According to r²SCAN, L21-AlNi$_2$Ti has a density of states within about 0.2 eV of the Fermi level of 0.818 states/eV per atom and a mean Fermi velocity of 3.046 10⁵ m/s.
At the WC level, AgPt$_3$Ca$_2$ (R$\bar{3}$m) shows a density of states within about 0.2 eV of the Fermi level of 0.569 states/eV per atom.